According to DFT (r2SCAN), MnAl<sub>2</sub>SeS<sub>3</sub> (No. 1) has an elastic stiffness C11 of 61.6 GPa, an elastic stiffness C12 of 29.1 GPa, an elastic stiffness C13 of 37.3 GPa, an elastic stiffness C22 of 62.1 GPa, an elastic stiffness C23 of 37.1 GPa and an elastic stiffness C33 of 64.5 GPa. At the DFT (r2SCAN) level, Li2Ti2O5 (C2/m) shows an electron band mass of 2.50 m0. According to DFT (r2SCAN), Zr<sub>2</sub>Ti<sub>5</sub>Co<sub>2</sub>Rh (No. 127) has a dip position in the reflection spectrum of 480 nm and a reflectivity at the bottom of the spectral dip of 53 %. According to r2SCAN+rVV10, Cs4RbK3H8 (R-3m, #166) has a K quadrupolar coupling constant C<sub>Q</sub> (absolute value) of 1.31 MHz and a highest ν<sub>NQR</sub>(K) of 0.674 MHz. At the hybrid DFT (HSE06) level, Rb<sub>2</sub>PbCd<sub>2</sub>Te<sub>4</sub> (No. 12) shows a calculated lowest direct bandgap of 2.07 eV, a calculated fundamental gap including spin–orbit effects of 1.59 eV and a calculated min. direct gap (incl. SOC) of 1.76 eV. According to r2SCAN + SOC, C<sub>9</sub>H<sub>8</sub>O<sub>4</sub>S (No. 2) has a valence-band spin splitting of 0.00 meV, a linear-in-k valence-band spin-splitting parameter of 0.00 eV Å, a conduction-electron spin splitting of 0.00 meV and a linear spin-splitting coefficient of the conduction band of 0.00 eV Å. According to HSE06 + SOC, Bi<sub>3</sub>AsTe<sub>6</sub> (No. 160) has an effective mass of holes m<sub>h</sub> along the highest-mass direction of 0.33 m0, a hole density-of-states effective mass of 0.63 m0 and a VB effective density of states at 300 K of 1.3e+19 per cm³. According to DFT (r2SCAN), Ti<sub>3</sub>FeAs<sub>2</sub> (No. 115) has a V/N of 15.1 Å³/atom. At the DFT (r2SCAN) level, VFe<sub>3</sub>Ni<sub>4</sub> (No. 139) shows an ε″ (interband, 3 eV) of 21 and an ε″ (interband, 5 eV) of 5.8. According to r2SCAN+rVV10 shifted to the HSE06 gap, Cs<sub>2</sub>Na<sub>2</sub>TiTe<sub>4</sub> (No. 21) has a n (E ∥ a, λ = 589 nm) of 2.59, a RI at 589 nm (along b) of 2.58 and a refractive index at 589 nm for light polarized along c of 2.42. According to DFT (r2SCAN), CaCm<sub>2</sub>S<sub>4</sub> (No. 122) has a V/N of 21.9 Å³/atom. According to r2SCAN+rVV10, TlCuTeSe<sub>3</sub> (No. 63) has a Te 5s-band center vs. E<sub>F</sub> (occupied states) of -11.74 eV, a Te 5p electron count per atom (filled states) of 3.3, a Se 4p electron count per atom (filled states) of 4.5 and a Se 4p-band center vs. E<sub>F</sub> (occupied states) of -2.99 eV.